compound & symmetry & case & functional & result \\
\hline
ZnHg$_7$Se$_3$Te$_5$ & #160 & +2.25% equibiaxial strain in (0001), other strain components zero & PET-OMAD-S (machine-learned potential) & elastic strain energy 9.563 meV atom⁻¹; average in-plane stress (tensile positive) 2.046 GPa \\
B3SbN2As2 & P3m1 & - & LDA & density of states within about 0.2 eV of the Fermi energy 0.156 states/eV per atom \\